DFT results

CrInO6Sr3 (space group R-3c, rhombohedral), temp. 600 K by r²SCAN+U => median mean free path of heat-carrying phonons 15 nm, median group speed of heat-conducting phonon modes 3.1 km s⁻¹, τ_median of heat-conducting phonons 3.8 ps